aluminum arsenide (F-43m, #216), under uniaxial strain perpendicular to (111), in-plane lattice parameters fixed by HSE06 on r2SCAN geometries (remark: on a coarse k-mesh that may miss the band edges) => band gap (at r2SCAN's highest stress) 0.92 eV
nickel monosilicide (Pnma, #62), P at an interstitial site, ground-state site, P source: PH3, by-product: H2 by PBEsol on rescaled r2SCAN geometries (remark: not checked against measurements; the lowest interstitial has a host atom off its site, which may take a high barrier to reach; in the undisturbed crystal it would dissolve less, bind to vacancies much more strongly and perhaps move faster) => solution energy (without zero-point energy) 2.53 eV, solution energy (with zero-point energy from r2SCAN) 2.36 eV
Ca/Si co-substituted AlN in the layered hexagonal phase, kept flat, with cation-site fractions of 16.7% and 16.7%, respectively, in-plane lattice fixed to that of wurtzite (0001) at +3% biaxial strain, one Al32Ca8Si8N48 special quasirandom structure by r2SCAN+rVV10 (remark: not checked against measurements) => lattice constant a 3.276 Å, lattice constant c 4.438 Å
amorphous phase of La2Si2O7, reaction Si-O + CH3OH → Si-OCH3 + H-O of one molecule with one Si-O bond, at one 1.63 Å bond picked for a low transition state and for a low product, with the attacked Si bonded to 4 O, and the leaving O to 1 Si and 2 La at angles of 100° and 130° to the bond by r2SCAN on r2SCAN+rVV10 geometries (remark: barely checked against measurements; a learned potential made the glass; other bonds change too; probably about 0.2 eV too low, to judge by coupled cluster on molecules; the search is unsure in glasses with a metal; the highest of 2 saddles; includes a lasting rearrangement of the glass) => transition-state energy (relative to the free gas and the empty glass) 0.48 eV
Nb2N (P-31m), Cl trapped at a vacancy of Nb, Cl next to 5 Nb and 4 N by r²SCAN (remark: not checked against measurements; the lowest interstitial has a host atom off its site, which may take a high barrier to reach; in the undisturbed crystal it would dissolve less, bind to vacancies more strongly and perhaps move faster) => binding energy of interstitial Cl to the vacancy (positive if they attract, without zero-point energy) 3.79 eV, binding energy of interstitial Cl to the vacancy (positive if they attract, with zero-point energy) 3.81 eV
PtF6(g) + 3 HCOOH(g) → Pt(s) + 3 CO2(g) + 6 HF(g) by rev-vdW-DF2 (remark: this method missed its lab check, putting depositions too far uphill) => electronic reaction energy -8.53 eV, reaction free energy with each gas at 1 bar (200 °C) -11.80 eV, reaction free energy with each gas at 1 bar (300 °C) -12.44 eV, reaction free energy with each gas at 1 bar (400 °C) -13.08 eV
surface step CH3OH* → CH3* + OH* on molybdenum/silicon-terminated tetragonal MoSi2(110) by optB88-vdW//rev-vdW-DF2 (remark: the same calculation in rev-vdW-DF2 missed its lab check) => activation barrier from the adsorbed reactant 1.54 eV, energy of the transition state relative to the gas-phase reactant 0.64 eV
zircon-type hafnium silicate, N atom occupying an O lattice site adjacent to a Si-on-Hf antisite, charge +3, atom: Si with 4 O at 1.65 to 1.98 Å and 1 N at 1.85 Å, part of the defect by r²SCAN => Bader charge of Si (ground state) 3.17 e, change in the Bader charge of Si (from the perfect crystal) -0.02 e
ordered Hf0.5Zr0.5O2 (Pc, #7), C atom occupying an O lattice site adjacent to H at an interstitial site, 2Hf+2Zr-coordinated O site (mean 2.19 Å), net spin polarization 1 μB in the 0 charge state and 0 μB in the -1 charge state, 0 state taken in its metastable configuration by DD-r2SCAN (remark: one charge is never the lowest (negative U); such values missed their lab check) => emission width at 0 K (electron capture at charge 0) 0.52 eV
carbon (Fd-3m, #227), substitutional As adjacent to interstitial C, charge -1, Cs symmetry, local vibrational mode: the 3rd highest of 5 found about its light atoms, mostly of atoms other than the defect's C by PBEsol at r2SCAN's lattice (remark: the defect has a further local mode, which wasn't calculated) => harmonic wavenumber 1450 cm-1
pristine (111) facet of Rh, ordered monolayer of the carboxylic acid C8H8O2 (R-COOH → RCOO* + ½ H2, R = benzyl), 4.02 molecules per square nanometre, with 2 in the computational cell by rev-vdW-DF2 => mean number of bonds to the surface 2 per molecule, mean bond length from the molecule's O to the surface's Rh 2.08 Å
amorphous Al2O3 with 7.2 OH groups/nm², C atom (in a molecule with no bond to the surface; bonded to H, 2 C and Pt; one of 4 alike) of intact adsorbed Pt(MeCp)Me3, surface coverage 0.90 nm⁻² by r2SCAN ΔSCF on r2SCAN+rVV10 geometries (remark: its lab check passed, but had no case like this; one small patch, and a learned potential made the glass; the surface is metastable, as it has a lower form) => core-level C 1s binding energy (from the vacuum level of the adsorbate-free surface, calibrated to one measured line) 289.33 eV
In2O3 (amorphous), In atom (bonded to 5 O; 3.36 Å from the defect) at an O vacancy holding one H (charge +1; as H on metal; the missing O was bonded to 4 In; nearest metals In at 2.3 Å, In at 2.4 Å, In at 2.5 Å, In at 2.6 Å and In at 3.5 Å) by HSE06 on r2SCAN geometries (remark: such values missed their lab check, which had only other elements; a learned potential made the glass) => quadrupole coupling C_Q of ¹¹⁵In -281 MHz
amorphous Ga-Zn-O with Ga:Zn = 1:2, Zn atom (bonded to 4 O at 1.92 to 2.03 Å), defect-free quenched configuration #4 by LAK on r2SCAN geometries (remark: such values missed their lab check; a learned potential made the glass; the sign means little, as η is near 1) => quadrupole coupling C_Q of ⁶⁷Zn 17.2 MHz
GaNi (Pm-3m, #221), cleavage on the (100) plane, stepped cut, 4.07 × 4.07 Å cell by r2SCAN+rVV10 on r2SCAN geometries (remark: not checked against measurements; r2SCAN probably overstates the clean faces' magnetism) => relaxed work of separation (both faces together, for the lowest structure found in r2SCAN) 4.19 J/m²
an O vacancy near the interface of amorphous La2O3 on amorphous HfO2, 0.5 Å into the amorphous La2O3 from interface 1, at a site bonded to 1 Hf + 3 La by TASK (remark: one site in one model; the glass itself may hold the carrier; the same calculation in HSE06 missed its lab check) => transition level above valence band of amorphous La2O3 (-1/-2) 4.22 eV